Relaxed structures from a DFT study of Ca on Ga's site next to Zr on Ga's site in Ga2O3 (C2/m)

They can include metastable forms and reference structures, such as a clean host or a free molecule. Learned potentials proposed many of the starting structures, and made any amorphous part.

A periodic cell (CaGa66O102Zr, charge +1, net moment 1 μB), relaxed in HSE06:
170
Lattice="-3.3664 -4.563 -11.2802 -1.3865 -12.168 5.6401 -10.8923 6.084 -5.6401" pbc="T T T"
Ga -13.563 1.513 -15.259
O -13.085 -4.57 -13.494
O -13.091 -1.523 -13.491
O -13.087 1.531 -13.49
Ga -10.208 -3.052 -12.947
Ga -10.188 -0.007 -12.945
O -9.206 -4.568 -12.646
O -9.217 -1.537 -12.64
Ga -13.436 -6.083 -12.333
Ga -13.429 -3.046 -12.341
Ga -13.41 0.005 -12.338
O -11.54 -6.094 -11.656
O -11.552 -3.044 -11.655
O -11.538 0.006 -11.653
O -5.406 -4.567 -11.637
O -7.451 -6.092 -10.966
O -13.612 -7.618 -10.937
O -13.612 -4.563 -10.942
O -7.458 -3.061 -10.926
O -13.604 -1.514 -10.932
Ga -11.761 -10.679 -10.255
Ga -11.746 -7.615 -10.251
Ga -11.738 -4.543 -10.271
Ga -5.576 -6.09 -10.217
Ga -5.551 -3.051 -10.233
Ga -11.735 -1.5 -10.248
Ga -11.728 1.529 -10.225
Ga -8.883 -9.182 -9.882
O -9.812 -7.621 -9.864
O -3.665 -6.09 -9.901
O -9.829 -4.532 -9.927
O -9.833 -1.497 -9.925
O -9.818 1.514 -9.921
Ga -8.835 -6.064 -9.756
Ga -8.836 -3.002 -9.696
Ga -8.837 0.005 -9.597
O -12.128 -6.064 -9.155
O -12.068 -12.182 -9.068
O -12.104 -9.161 -9.127
O -5.887 -4.559 -9.072
O -12.095 -3.021 -9.105
O -5.894 -1.541 -9.064
O -12.07 0.01 -9.073
O -12.043 3.056 -9.069
O -5.94 -7.615 -9.039
O -8.314 -9.484 -8.086
O -8.276 -5.923 -8.033
O -8.37 -2.899 -7.91
O -8.375 -12.239 -7.81
O -8.362 0.046 -7.835
Ga -11.797 -6.087 -7.367
Ga -5.456 -13.692 -7.292
Ga -5.431 -10.659 -7.29
Ga -11.704 -9.152 -7.342
Ga -5.389 -7.603 -7.269
Ga -5.384 -4.554 -7.31
Ga -11.701 -2.991 -7.328
Ga -5.457 -1.518 -7.291
Ga -11.608 0.017 -7.299
Ga -11.592 3.05 -7.294
O -10.584 -10.62 -7.057
O -10.846 -7.59 -7.121
O -10.757 -4.564 -7.074
O -4.454 -12.179 -7.024
O -4.435 -9.146 -7.024
O -4.419 -6.074 -7.021
O -4.441 -3.019 -7.007
O -10.634 -1.518 -7.016
O -10.612 1.527 -7.004
O -10.604 4.566 -7.012
Ga -8.684 -13.756 -6.678
Ca -8.734 -7.679 -6.737
Zr -8.733 -4.524 -6.738
Ga -2.546 -3.037 -6.677
Ga -8.717 -1.423 -6.661
Ga -8.698 1.558 -6.674
Ga -8.706 -10.815 -6.548
O -6.789 -13.706 -5.987
O -6.786 -10.681 -6.013
O -12.965 -9.152 -5.982
O -12.993 -6.059 -5.965
O -6.723 -4.525 -6.005
O -6.807 -1.511 -6.004
O -6.8 1.525 -5.997
O -6.643 -7.619 -5.908
O -2.712 -4.566 -5.285
O -2.708 -1.518 -5.275
O -8.862 0.024 -5.271
O -8.857 3.041 -5.275
O -8.854 -12.246 -5.227
O -8.824 -9.339 -5.211
O -8.831 -5.965 -5.187
O -8.867 -2.94 -5.245
Ga -6.923 -12.199 -4.561
Ga -6.927 -9.149 -4.573
Ga -13.086 -7.6 -4.589
Ga -6.917 -6.117 -4.558
Ga -6.925 -3.012 -4.577
Ga -6.956 0.012 -4.592
Ga -6.967 3.038 -4.589
O -5.029 -15.214 -4.264
O -5.015 -12.185 -4.264
O -11.148 -7.608 -4.31
O -11.19 -4.54 -4.294
O -5.027 -3.033 -4.262
O -11.22 -1.492 -4.26
O -5.049 -0.001 -4.268
O -11.193 1.529 -4.26
O -5.017 -9.152 -4.239
O -5.021 -6.089 -4.235
Ga -4.033 -13.703 -3.967
Ga -4.027 -10.666 -3.964
Ga -10.196 -9.15 -3.975
Ga -4.042 -7.621 -3.983
Ga -10.217 -6.065 -3.951
Ga -4.045 -4.562 -3.994
Ga -10.233 -3.008 -3.959
Ga -4.046 -1.512 -3.991
Ga -10.206 0.011 -3.975
Ga -10.193 3.044 -3.978
O -7.26 -4.548 -3.456
O -7.246 -10.679 -3.422
O -7.312 -7.625 -3.414
O -7.281 -1.509 -3.435
O -7.304 1.517 -3.435
O -3.558 -13.681 -2.194
O -3.578 -10.655 -2.184
O -9.748 -9.116 -2.202
O -3.587 -7.619 -2.2
O -9.741 -6.074 -2.194
O -3.567 -4.564 -2.227
O -9.73 -3.04 -2.208
O -3.57 -1.525 -2.226
O -3.581 1.492 -2.212
Ga -6.845 -4.554 -1.683
Ga -6.832 -1.522 -1.666
Ga -6.837 -10.646 -1.644
Ga -6.842 -7.599 -1.642
O -5.854 -12.17 -1.355
O -5.857 -9.121 -1.353
O -5.848 -6.072 -1.373
O -11.99 -4.561 -1.38
O -5.842 -3.044 -1.348
Ga -10.085 -7.6 -1.052
Ga -3.921 -6.09 -1.084
Ga -3.906 -3.043 -1.096
Ga -3.915 -0.02 -1.068
Ga -3.964 -12.168 -1.018
Ga -3.959 -9.129 -1.029
Ga -10.083 -4.556 -1.047
O -8.201 -7.614 -0.365
O -2.053 -6.076 -0.353
O -8.178 -4.56 -0.378
O -2.081 -9.101 -0.345
O -2.039 -3.04 -0.349
O -10.257 -6.099 0.349
O -4.081 -4.555 0.297
O -4.119 -10.63 0.378
O -4.12 -7.582 0.383
Ga -2.201 -4.549 1.05
Ga -2.227 -10.636 1.064
Ga -2.241 -7.59 1.055
O -6.486 -6.139 1.322
O -6.447 -9.13 1.386
Ga -5.459 -10.646 1.664
Ga -5.45 -7.621 1.693
O -2.524 -12.167 2.213
O -2.558 -9.114 2.216
O -2.59 -6.051 2.225
Ga -2.085 -12.166 3.99

A periodic cell (CaGa66O102Zr), relaxed in HSE06:
170
Lattice="-3.3664 -4.563 -11.2802 -1.3865 -12.168 5.6401 -10.8923 6.084 -5.6401" pbc="T T T"
Ga -13.548 1.52 -15.257
O -13.093 -4.571 -13.499
O -13.099 -1.525 -13.491
O -13.092 1.53 -13.483
Ga -10.213 -3.055 -12.952
Ga -10.205 -0.016 -12.943
O -9.209 -4.566 -12.651
O -9.225 -1.542 -12.65
Ga -13.443 -6.085 -12.333
Ga -13.446 -3.048 -12.343
Ga -13.424 0.001 -12.333
O -11.541 -6.09 -11.662
O -11.56 -3.045 -11.662
O -11.557 -0.006 -11.65
O -5.401 -4.562 -11.638
O -7.449 -6.081 -10.962
O -13.602 -7.615 -10.935
O -13.616 -4.562 -10.942
O -7.458 -3.056 -10.929
O -13.614 -1.521 -10.931
Ga -11.738 -4.546 -10.277
Ga -11.736 -1.5 -10.255
Ga -11.731 -10.675 -10.248
Ga -11.717 -7.625 -10.248
Ga -5.566 -6.084 -10.218
Ga -5.547 -3.04 -10.24
Ga -11.728 1.529 -10.227
O -9.798 -7.638 -9.872
O -3.652 -6.079 -9.907
O -9.829 -4.535 -9.934
O -9.828 -1.492 -9.934
O -9.826 1.517 -9.904
Ga -8.843 -6.079 -9.761
Ga -8.811 -9.199 -9.662
Ga -8.837 -3.003 -9.7
Ga -8.815 0.014 -9.635
O -12.121 -6.066 -9.158
O -12.076 -12.186 -9.072
O -12.105 -9.162 -9.122
O -5.875 -4.548 -9.075
O -12.089 -3.022 -9.111
O -5.897 -1.528 -9.078
O -12.08 0.008 -9.08
O -12.053 3.055 -9.067
O -5.905 -7.596 -9.049
O -8.224 -9.42 -7.978
O -8.265 -5.913 -8.044
O -8.373 -2.904 -7.913
O -8.364 0.046 -7.856
O -8.361 -12.245 -7.843
Ga -11.797 -6.089 -7.369
Ga -5.448 -13.691 -7.295
Ga -5.461 -10.656 -7.304
Ga -11.687 -9.163 -7.337
Ga -5.413 -7.607 -7.268
Ga -5.379 -4.551 -7.311
Ga -11.692 -2.993 -7.334
Ga -5.456 -1.512 -7.306
Ga -11.61 0.017 -7.309
Ga -11.598 3.049 -7.293
O -10.856 -7.588 -7.102
O -10.752 -4.567 -7.078
O -4.456 -12.175 -7.023
O -10.628 -10.648 -7.028
O -4.451 -9.146 -7.025
O -4.427 -6.077 -7.02
O -4.439 -3.012 -7.013
O -10.629 -1.517 -7.031
O -10.614 1.527 -7.012
O -10.604 4.563 -7.012
Ca -8.724 -7.699 -6.76
Ga -8.688 -13.724 -6.68
Ga -8.684 -10.72 -6.685
Zr -8.727 -4.535 -6.738
Ga -2.544 -3.034 -6.673
Ga -8.712 -1.422 -6.677
Ga -8.701 1.553 -6.685
O -6.784 -13.713 -5.997
O -6.766 -10.702 -5.986
O -12.968 -9.151 -5.98
O -12.994 -6.055 -5.964
O -6.717 -4.515 -6.006
O -6.804 -1.505 -6.015
O -6.803 1.522 -6.001
O -6.637 -7.596 -5.886
O -8.851 -12.22 -5.275
O -2.717 -4.563 -5.279
O -2.709 -1.514 -5.27
O -8.863 0.022 -5.282
O -8.858 3.04 -5.277
O -8.819 -9.326 -5.191
O -8.826 -5.956 -5.178
O -8.853 -2.945 -5.249
Ga -6.937 -12.177 -4.593
Ga -6.944 -9.151 -4.576
Ga -13.086 -7.605 -4.589
Ga -6.92 -3.018 -4.578
Ga -6.956 0.011 -4.603
Ga -6.971 3.037 -4.591
Ga -6.915 -6.12 -4.546
O -5.02 -15.209 -4.263
O -5.018 -12.187 -4.256
O -11.154 -7.611 -4.297
O -11.181 -4.548 -4.296
O -5.022 -3.029 -4.265
O -11.19 -1.512 -4.287
O -5.048 0.001 -4.266
O -11.188 1.531 -4.276
O -5.025 -9.147 -4.231
O -5.016 -6.08 -4.229
Ga -4.025 -13.696 -3.967
Ga -4.039 -10.663 -3.967
Ga -10.189 -9.153 -3.976
Ga -4.048 -7.618 -3.977
Ga -10.211 -6.074 -3.951
Ga -4.042 -4.557 -3.975
Ga -10.214 -3.021 -3.962
Ga -4.044 -1.509 -3.981
Ga -10.213 0.009 -3.982
Ga -10.198 3.045 -3.98
O -7.251 -10.679 -3.413
O -7.314 -7.624 -3.404
O -7.247 -4.546 -3.441
O -7.281 -1.508 -3.443
O -7.31 1.513 -3.441
O -3.557 -13.677 -2.191
O -3.577 -10.653 -2.187
O -9.75 -9.115 -2.199
O -3.586 -7.613 -2.197
O -9.742 -6.078 -2.191
O -3.576 -4.557 -2.207
O -9.728 -3.042 -2.207
O -3.573 -1.524 -2.216
O -3.587 1.501 -2.21
Ga -6.825 -4.555 -1.659
Ga -6.835 -1.519 -1.673
Ga -6.836 -10.646 -1.644
Ga -6.839 -7.603 -1.639
O -5.842 -6.081 -1.382
O -11.982 -4.563 -1.378
O -5.84 -3.032 -1.357
O -5.852 -12.169 -1.349
O -5.853 -9.124 -1.349
Ga -3.928 -6.084 -1.053
Ga -3.916 -3.045 -1.06
Ga -3.916 -0.012 -1.065
Ga -3.964 -12.164 -1.017
Ga -3.954 -9.123 -1.031
Ga -10.082 -7.601 -1.046
Ga -10.073 -4.558 -1.042
O -2.071 -9.108 -0.352
O -8.198 -7.617 -0.364
O -2.05 -6.081 -0.369
O -8.179 -4.56 -0.38
O -2.04 -3.035 -0.348
O -4.092 -4.559 0.339
O -4.117 -10.63 0.38
O -4.109 -7.596 0.375
O -10.244 -6.098 0.351
Ga -2.216 -7.601 1.046
Ga -2.22 -10.642 1.061
Ga -2.215 -4.557 1.062
O -6.468 -6.129 1.313
O -6.452 -9.134 1.375
Ga -5.458 -10.643 1.667
Ga -5.455 -7.618 1.67
O -2.523 -12.17 2.214
O -2.538 -9.125 2.21
O -2.5 -6.093 2.192
Ga -2.079 -12.166 3.99

A periodic cell (CaGa66O102Zr, charge +1, net moment 1 μB), relaxed in DD-r2SCAN (26.5% exact exchange):
170
Lattice="-3.3153 -4.5262 -11.2031 -1.3831 -12.0698 5.6015 -10.7797 6.0349 -5.6015" pbc="T T T"
Ga -13.404 1.501 -15.154
O -12.929 -4.532 -13.402
O -12.936 -1.51 -13.399
O -12.933 1.521 -13.397
Ga -10.093 -3.026 -12.859
Ga -10.074 -0.006 -12.856
O -9.096 -4.529 -12.559
O -9.105 -1.523 -12.556
Ga -13.279 -3.019 -12.256
Ga -13.261 0.006 -12.253
Ga -13.285 -6.033 -12.247
O -11.407 -6.043 -11.571
O -5.332 -4.53 -11.552
O -11.42 -3.017 -11.572
O -11.407 0.008 -11.57
O -13.468 -7.555 -10.866
O -7.364 -6.043 -10.893
O -13.467 -4.524 -10.872
O -7.37 -3.037 -10.855
O -13.46 -1.5 -10.863
Ga -11.636 -10.593 -10.185
Ga -11.621 -7.552 -10.18
Ga -11.611 -4.504 -10.201
Ga -5.482 -3.026 -10.162
Ga -11.609 -1.485 -10.181
Ga -11.602 1.518 -10.155
Ga -5.509 -6.041 -10.146
O -9.722 -4.494 -9.851
O -9.726 -1.482 -9.855
O -9.71 1.503 -9.85
Ga -8.788 -9.107 -9.828
O -9.708 -7.558 -9.79
O -3.616 -6.04 -9.83
Ga -8.732 -6.015 -9.691
Ga -8.731 -2.975 -9.631
Ga -8.732 0.006 -9.53
O -11.985 -9.087 -9.065
O -12.012 -6.012 -9.095
O -11.948 -12.083 -9.005
O -5.876 -7.555 -8.977
O -5.821 -4.521 -9.009
O -11.977 -2.993 -9.045
O -5.829 -1.527 -9.003
O -11.949 0.01 -9.011
O -11.923 3.032 -9.006
O -8.215 -9.41 -8.039
O -8.163 -5.878 -7.985
O -8.264 -2.864 -7.86
O -8.275 -12.139 -7.757
O -8.261 0.049 -7.782
Ga -11.59 -9.081 -7.292
Ga -11.692 -6.034 -7.32
Ga -5.324 -4.516 -7.26
Ga -11.591 -2.961 -7.28
Ga -11.49 0.019 -7.25
Ga -5.396 -13.581 -7.241
Ga -5.369 -10.574 -7.243
Ga -5.329 -7.541 -7.221
Ga -5.399 -1.503 -7.241
Ga -11.475 3.026 -7.244
O -10.743 -7.525 -7.076
O -4.395 -12.082 -6.978
O -10.468 -10.532 -7.015
O -4.379 -9.072 -6.98
O -4.364 -6.024 -6.976
O -10.656 -4.525 -7.032
O -4.385 -2.992 -6.962
O -10.519 -1.505 -6.972
O -10.497 1.516 -6.96
O -10.489 4.53 -6.967
Ca -8.643 -7.617 -6.698
Zr -8.643 -4.484 -6.697
Ga -8.587 -13.644 -6.632
Ga -2.51 -3.01 -6.629
Ga -8.621 -1.407 -6.615
Ga -8.602 1.548 -6.627
Ga -8.613 -10.73 -6.501
O -6.709 -10.597 -5.971
O -6.643 -4.487 -5.956
O -6.73 -1.495 -5.959
O -6.724 1.515 -5.952
O -6.712 -13.595 -5.943
O -12.831 -9.078 -5.936
O -6.566 -7.559 -5.865
O -12.861 -6.008 -5.915
O -2.681 -4.528 -5.252
O -8.763 -12.15 -5.194
O -8.734 -9.266 -5.18
O -8.741 -5.921 -5.152
O -8.775 -2.911 -5.21
O -2.678 -1.505 -5.241
O -8.772 0.026 -5.238
O -8.767 3.019 -5.243
Ga -12.958 -7.538 -4.557
Ga -6.885 0.013 -4.561
Ga -6.895 3.015 -4.559
Ga -6.849 -12.1 -4.532
Ga -6.856 -9.075 -4.543
Ga -6.847 -6.067 -4.528
Ga -6.854 -2.986 -4.545
O -11.04 -7.546 -4.275
O -11.078 -4.501 -4.262
O -4.975 -15.089 -4.232
O -4.961 -12.085 -4.231
O -4.964 -9.078 -4.207
O -4.969 -6.039 -4.201
O -4.975 -3.007 -4.228
O -11.107 -1.48 -4.228
O -4.996 0.001 -4.235
O -11.081 1.518 -4.229
Ga -3.993 -7.559 -3.956
Ga -3.996 -4.524 -3.966
Ga -3.997 -1.498 -3.962
Ga -10.085 3.02 -3.95
Ga -3.981 -13.591 -3.937
Ga -3.975 -10.579 -3.935
Ga -10.089 -9.075 -3.948
Ga -10.111 -6.016 -3.922
Ga -10.124 -2.982 -3.93
Ga -10.097 0.012 -3.946
O -7.179 -10.593 -3.399
O -7.243 -7.563 -3.39
O -7.195 -4.509 -3.431
O -7.213 -1.495 -3.41
O -7.237 1.507 -3.411
O -3.511 -13.567 -2.177
O -3.529 -10.568 -2.167
O -9.643 -9.041 -2.189
O -3.54 -7.558 -2.186
O -9.635 -6.024 -2.179
O -3.521 -4.526 -2.212
O -9.623 -3.015 -2.192
O -3.525 -1.511 -2.21
O -3.536 1.481 -2.197
Ga -6.784 -4.516 -1.673
Ga -6.768 -1.508 -1.654
Ga -6.776 -10.558 -1.633
Ga -6.779 -7.536 -1.631
O -5.789 -6.021 -1.365
O -11.871 -4.524 -1.373
O -5.795 -12.07 -1.348
O -5.797 -9.046 -1.346
O -5.783 -3.019 -1.338
Ga -3.88 -6.041 -1.077
Ga -3.864 -3.017 -1.088
Ga -3.874 -0.018 -1.059
Ga -3.926 -12.068 -1.008
Ga -3.919 -9.053 -1.019
Ga -9.985 -7.538 -1.045
Ga -9.983 -4.519 -1.038
O -8.121 -7.552 -0.36
O -8.096 -4.522 -0.369
O -2.06 -9.025 -0.336
O -2.03 -6.027 -0.348
O -2.016 -3.014 -0.343
O -10.164 -6.049 0.342
O -4.044 -4.518 0.292
O -4.085 -10.542 0.372
O -4.085 -7.518 0.376
Ga -2.183 -4.515 1.043
Ga -2.21 -10.549 1.057
Ga -2.222 -7.526 1.05
O -6.432 -6.09 1.316
O -6.391 -9.054 1.38
Ga -5.407 -10.559 1.655
Ga -5.396 -7.558 1.682
O -2.513 -12.068 2.2
O -2.546 -9.039 2.202
O -2.574 -6.004 2.21
Ga -2.077 -12.068 3.963

A periodic cell (CaGa66O102Zr), relaxed in DD-r2SCAN (26.5% exact exchange):
170
Lattice="-3.3153 -4.5262 -11.2031 -1.3831 -12.0698 5.6015 -10.7797 6.0349 -5.6015" pbc="T T T"
Ga -13.389 1.508 -15.153
O -12.937 -4.533 -13.407
O -12.945 -1.512 -13.4
O -12.939 1.519 -13.391
Ga -10.099 -3.029 -12.864
Ga -10.09 -0.015 -12.855
O -9.099 -4.528 -12.565
O -9.113 -1.529 -12.566
Ga -13.298 -3.022 -12.259
Ga -13.294 -6.035 -12.247
Ga -13.275 0.001 -12.249
O -11.408 -6.04 -11.577
O -5.327 -4.524 -11.554
O -11.428 -3.019 -11.579
O -11.425 -0.004 -11.568
O -13.458 -7.553 -10.865
O -7.362 -6.031 -10.89
O -13.472 -4.523 -10.872
O -7.37 -3.032 -10.858
O -13.471 -1.508 -10.862
Ga -11.605 -10.587 -10.179
Ga -11.592 -7.563 -10.178
Ga -11.612 -4.508 -10.208
Ga -5.478 -3.014 -10.17
Ga -11.61 -1.486 -10.187
Ga -11.602 1.517 -10.158
Ga -5.499 -6.033 -10.148
O -9.721 -4.497 -9.859
O -9.721 -1.478 -9.864
O -9.692 -7.577 -9.798
O -3.603 -6.029 -9.837
O -9.72 1.505 -9.833
Ga -8.74 -6.03 -9.696
Ga -8.706 -9.124 -9.597
Ga -8.732 -2.976 -9.635
Ga -8.71 0.015 -9.568
O -11.986 -9.087 -9.059
O -12.004 -6.016 -9.099
O -11.971 -2.995 -9.051
O -11.954 -12.086 -9.01
O -5.841 -7.536 -8.989
O -5.81 -4.509 -9.012
O -5.833 -1.515 -9.016
O -11.959 0.008 -9.018
O -11.934 3.03 -9.005
O -8.151 -5.869 -7.996
O -8.117 -9.354 -7.927
O -8.267 -2.869 -7.863
O -8.258 -12.148 -7.789
O -8.263 0.049 -7.803
Ga -5.404 -10.57 -7.256
Ga -11.571 -9.091 -7.287
Ga -11.692 -6.038 -7.322
Ga -5.32 -4.514 -7.261
Ga -11.581 -2.963 -7.287
Ga -5.398 -1.498 -7.256
Ga -11.493 0.019 -7.26
Ga -5.39 -13.579 -7.245
Ga -5.357 -7.546 -7.222
Ga -11.482 3.026 -7.244
O -10.751 -7.523 -7.056
O -4.4 -12.075 -6.978
O -10.511 -10.561 -6.983
O -4.397 -9.072 -6.982
O -4.373 -6.029 -6.976
O -10.651 -4.529 -7.036
O -4.384 -2.986 -6.967
O -10.515 -1.505 -6.987
O -10.499 1.516 -6.968
O -10.489 4.527 -6.967
Ca -8.631 -7.639 -6.723
Zr -8.636 -4.497 -6.697
Ga -8.592 -13.614 -6.634
Ga -8.587 -10.635 -6.637
Ga -2.509 -3.009 -6.626
Ga -8.617 -1.406 -6.631
Ga -8.605 1.543 -6.639
O -6.707 -13.602 -5.951
O -6.637 -4.478 -5.956
O -6.728 -1.49 -5.969
O -6.726 1.511 -5.956
O -6.688 -10.618 -5.94
O -12.834 -9.077 -5.934
O -12.862 -6.005 -5.916
O -6.56 -7.537 -5.842
O -8.76 -12.122 -5.242
O -8.729 -9.255 -5.16
O -2.687 -4.526 -5.247
O -8.762 -2.916 -5.215
O -2.679 -1.502 -5.237
O -8.773 0.025 -5.249
O -8.768 3.017 -5.245
O -8.735 -5.914 -5.144
Ga -6.864 -12.079 -4.561
Ga -12.958 -7.543 -4.558
Ga -6.885 0.013 -4.571
Ga -6.899 3.015 -4.561
Ga -6.872 -9.077 -4.546
Ga -6.846 -6.069 -4.515
Ga -6.849 -2.992 -4.545
O -11.046 -7.55 -4.264
O -11.07 -4.51 -4.264
O -11.078 -1.5 -4.256
O -4.967 -15.084 -4.231
O -4.964 -12.088 -4.222
O -4.972 -9.074 -4.197
O -4.964 -6.031 -4.195
O -4.97 -3.003 -4.23
O -4.996 0.003 -4.233
O -11.077 1.52 -4.246
Ga -3.995 -1.495 -3.952
Ga -10.105 0.01 -3.954
Ga -10.09 3.021 -3.953
Ga -3.973 -13.585 -3.938
Ga -3.988 -10.577 -3.939
Ga -10.083 -9.078 -3.949
Ga -4 -7.556 -3.95
Ga -10.106 -6.027 -3.923
Ga -3.993 -4.519 -3.947
Ga -10.106 -2.996 -3.933
O -7.185 -10.593 -3.389
O -7.246 -7.563 -3.38
O -7.182 -4.507 -3.416
O -7.215 -1.493 -3.418
O -7.242 1.503 -3.417
O -3.51 -13.564 -2.174
O -3.53 -10.567 -2.171
O -9.645 -9.04 -2.185
O -3.54 -7.553 -2.183
O -9.637 -6.027 -2.177
O -3.531 -4.52 -2.192
O -9.623 -3.017 -2.192
O -3.528 -1.51 -2.201
O -3.541 1.489 -2.195
Ga -6.772 -1.506 -1.662
Ga -6.775 -10.559 -1.633
Ga -6.777 -7.541 -1.628
Ga -6.763 -4.518 -1.648
O -5.783 -6.032 -1.374
O -11.864 -4.525 -1.372
O -5.794 -12.07 -1.343
O -5.794 -9.05 -1.343
O -5.781 -3.006 -1.349
Ga -3.875 -3.02 -1.053
Ga -3.875 -0.011 -1.057
Ga -3.926 -12.065 -1.006
Ga -3.914 -9.048 -1.022
Ga -9.984 -7.539 -1.039
Ga -3.887 -6.034 -1.046
Ga -9.975 -4.521 -1.034
O -8.117 -7.554 -0.358
O -2.027 -6.031 -0.364
O -8.098 -4.523 -0.372
O -2.051 -9.033 -0.344
O -2.017 -3.01 -0.343
O -10.151 -6.047 0.344
O -4.056 -4.522 0.333
O -4.083 -10.543 0.374
O -4.074 -7.533 0.369
Ga -2.197 -7.54 1.038
Ga -2.203 -10.555 1.055
Ga -2.197 -4.521 1.053
O -6.412 -6.078 1.308
O -6.396 -9.057 1.369
Ga -5.406 -10.554 1.657
Ga -5.401 -7.554 1.661
O -2.513 -12.071 2.201
O -2.526 -9.051 2.195
O -2.484 -6.044 2.176
Ga -2.072 -12.067 3.963

A periodic cell (CaGa66O102Zr), relaxed in r2SCAN:
170
Lattice="-3.3555 -4.5596 -11.2827 -1.3864 -12.1589 5.6413 -10.8701 6.0794 -5.6413" pbc="T T T"
Ga -13.512 1.52 -15.258
O -13.046 -4.567 -13.502
O -13.053 -1.523 -13.494
O -13.047 1.531 -13.485
Ga -10.193 -3.05 -12.958
Ga -10.184 -0.014 -12.949
O -9.185 -4.561 -12.655
O -9.199 -1.539 -12.657
Ga -13.413 -6.08 -12.336
Ga -13.417 -3.045 -12.347
Ga -13.394 0.002 -12.337
O -11.51 -6.084 -11.657
O -11.53 -3.041 -11.659
O -5.383 -4.558 -11.634
O -11.528 -0.004 -11.648
O -7.432 -6.075 -10.97
O -13.59 -4.557 -10.951
O -13.577 -7.608 -10.944
O -7.441 -3.054 -10.937
O -13.589 -1.519 -10.941
Ga -11.708 -10.665 -10.25
Ga -11.694 -7.619 -10.25
Ga -11.714 -4.542 -10.28
Ga -11.712 -1.498 -10.258
Ga -5.553 -6.078 -10.218
Ga -5.532 -3.037 -10.24
Ga -11.705 1.528 -10.229
O -9.779 -7.634 -9.863
O -3.642 -6.073 -9.906
O -9.809 -4.53 -9.924
O -9.809 -1.489 -9.931
O -9.807 1.516 -9.901
Ga -8.821 -6.075 -9.765
Ga -8.784 -9.193 -9.661
Ga -8.812 -2.998 -9.702
Ga -8.79 0.016 -9.633
O -12.115 -6.061 -9.163
O -12.067 -12.175 -9.074
O -12.098 -9.153 -9.124
O -5.906 -7.591 -9.053
O -5.875 -4.542 -9.076
O -12.082 -3.019 -9.115
O -5.899 -1.526 -9.08
O -12.072 0.008 -9.083
O -12.046 3.052 -9.069
O -8.222 -5.915 -8.053
O -8.181 -9.417 -7.981
O -8.335 -2.894 -7.918
O -8.328 0.047 -7.857
O -8.323 -12.235 -7.844
Ga -11.791 -6.085 -7.375
Ga -5.44 -13.679 -7.299
Ga -5.455 -10.648 -7.309
Ga -11.669 -9.155 -7.34
Ga -5.408 -7.601 -7.274
Ga -5.372 -4.547 -7.313
Ga -11.679 -2.987 -7.34
Ga -5.449 -1.509 -7.309
Ga -11.59 0.018 -7.314
Ga -11.579 3.047 -7.298
O -10.838 -7.578 -7.105
O -10.741 -4.564 -7.086
O -4.444 -12.164 -7.029
O -10.601 -10.638 -7.035
O -4.44 -9.139 -7.033
O -4.416 -6.073 -7.028
O -4.427 -3.008 -7.018
O -10.605 -1.517 -7.039
O -10.589 1.526 -7.02
O -10.579 4.56 -7.02
Ca -8.706 -7.694 -6.773
Zr -8.715 -4.534 -6.75
Ga -8.667 -13.713 -6.682
Ga -8.663 -10.712 -6.686
Ga -2.537 -3.031 -6.674
Ga -8.693 -1.42 -6.678
Ga -8.68 1.553 -6.688
O -6.766 -13.701 -5.991
O -6.749 -10.693 -5.981
O -12.939 -9.143 -5.974
O -12.968 -6.05 -5.955
O -6.698 -4.516 -5.997
O -6.787 -1.503 -6.01
O -6.785 1.522 -5.996
O -6.622 -7.591 -5.884
O -8.835 -12.21 -5.281
O -2.716 -4.559 -5.287
O -8.837 -2.938 -5.255
O -2.707 -1.513 -5.276
O -8.848 0.025 -5.288
O -8.843 3.04 -5.285
O -8.805 -9.317 -5.2
O -8.812 -5.957 -5.186
Ga -6.923 -12.167 -4.592
Ga -6.932 -9.142 -4.578
Ga -13.063 -7.599 -4.588
Ga -6.905 -6.111 -4.551
Ga -6.91 -3.015 -4.578
Ga -6.944 0.012 -4.602
Ga -6.958 3.037 -4.592
O -5.01 -15.195 -4.259
O -5.008 -12.177 -4.25
O -11.137 -7.606 -4.292
O -11.161 -4.544 -4.293
O -5.016 -3.026 -4.258
O -11.168 -1.512 -4.285
O -5.04 0.002 -4.26
O -11.167 1.531 -4.274
O -5.017 -9.141 -4.226
O -5.009 -6.075 -4.224
Ga -4.009 -13.685 -3.964
Ga -4.024 -10.655 -3.965
Ga -10.165 -9.144 -3.976
Ga -4.036 -7.612 -3.976
Ga -4.03 -4.553 -3.973
Ga -10.187 -3.019 -3.96
Ga -4.032 -1.507 -3.978
Ga -10.189 0.009 -3.98
Ga -10.173 3.044 -3.979
Ga -10.187 -6.071 -3.95
O -7.254 -10.67 -3.415
O -7.316 -7.617 -3.407
O -7.251 -4.541 -3.441
O -7.284 -1.505 -3.443
O -7.312 1.514 -3.441
O -3.532 -13.664 -2.189
O -3.551 -10.645 -2.185
O -9.713 -9.108 -2.201
O -3.562 -7.608 -2.198
O -9.704 -6.073 -2.193
O -3.553 -4.553 -2.207
O -9.691 -3.04 -2.208
O -3.549 -1.522 -2.216
O -3.562 1.501 -2.21
Ga -6.817 -4.551 -1.662
Ga -6.825 -1.516 -1.676
Ga -6.829 -10.636 -1.647
Ga -6.832 -7.595 -1.644
O -5.841 -12.158 -1.354
O -5.841 -9.116 -1.355
O -5.829 -6.076 -1.386
O -11.958 -4.559 -1.384
O -5.827 -3.028 -1.358
Ga -3.919 -6.079 -1.054
Ga -3.906 -3.043 -1.062
Ga -3.906 -0.01 -1.066
Ga -3.958 -12.153 -1.014
Ga -3.946 -9.115 -1.031
Ga -10.062 -7.595 -1.048
Ga -10.053 -4.555 -1.044
O -8.179 -7.61 -0.359
O -2.043 -6.076 -0.364
O -8.16 -4.557 -0.372
O -2.066 -9.101 -0.344
O -2.032 -3.032 -0.343
O -10.23 -6.092 0.344
O -4.088 -4.555 0.334
O -4.114 -10.621 0.374
O -4.105 -7.589 0.369
Ga -2.212 -7.596 1.046
Ga -2.218 -10.633 1.065
Ga -2.211 -4.554 1.062
O -6.459 -6.123 1.321
O -6.443 -9.125 1.382
Ga -5.446 -10.633 1.671
Ga -5.44 -7.611 1.674
O -2.539 -12.16 2.217
O -2.552 -9.117 2.211
O -2.508 -6.089 2.191
Ga -2.082 -12.157 3.989
